Simulation summary

optB88-vdW gives a neutral V_Pt center (site 2 of 3) in Ca2Pt4ZnSn3 (P-4m2) (30-atom cell, from the pure elements) (remark: doubtful: it includes the strain energy of another functional's geometry) a formation energy of -0.17 eV. MS0 gives a neutral Sr-on-La antisite (site 3 of 3) in SrLa3Au4 (P4/mmm) (32-atom cell, from the pure elements) (remark: doubtful: it includes the strain energy of another functional's geometry) a formation energy of 0.28 eV. rMS-RPBEl predicts that a neutral In vacancy (next to 3 As and 1 Sb) in In4Al3As4Sb3 (Cm) (42-atom cell, from the pure elements) (remark: doubtful: it includes the strain energy of another functional's geometry) has a formation energy of 1.34 eV. vdW-DF gives a neutral V_Ca center (site 2 of 2) in SrCa2LaIr (P4/mmm) (30-atom cell, from the pure elements) (remark: doubtful: it includes the strain energy of another functional's geometry) a formation energy of 1.27 eV. r²SCAN predicts that a neutral V_Ge center (site 2 of 5) in Sn3Si3CGe5 (Cm) (36-atom cell, from the pure elements) has a formation energy of 3.30 eV. LDA gives a neutral V_Te center (next to 3 Cd and 3 Pb) in Pb2CdTe3 (P-3m1) (24-atom cell, from the pure elements) a formation energy of 1.85 eV. r2SCAN+SOC predicts that a neutral Br vacancy in a sheet of AgBrCl (36-atom cell, from the pure elements) (remark: doubtful: it includes the strain energy of another functional's geometry) has a formation energy of 0.73 eV. r²SCAN gives a neutral V_Cs center in caesium hexafluoroiridate(IV) (Fm-3m) (36-atom cell, from the pure elements) (remark: doubtful: the reference from which the result counts may be unsound) a formation energy of 4.40 eV. r2SCAN+D3(BJ)-ATM predicts that a neutral V_Hf center in LaHf2Zn9 (R-3m) (36-atom cell, from the pure elements) has a formation energy of 2.16 eV. optB88-vdW gives a neutral S_Te center (site 1 of 4) in Pb5SnS2Te4 (Pm) (24-atom cell, from the pure elements) (remark: doubtful: it includes the strain energy of another functional's geometry) a formation energy of -0.44 eV. SevenNet-l3i5+D3(BJ) (machine-learned potential) predicts that a neutral V_C center in HgC4N2H4Br2 (C2/m) (26-atom cell, from the pure elements) (remark: doubtful: the cell's symmetry or starting geometry may have kept it from a lower structure) has a formation energy of 2.48 eV. GGA-PBEsol predicts that a neutral Al vacancy (4-fold site) in theta-Al2O3 (C2/m) (30-atom cell, O-rich) has a formation energy of 4.66 eV.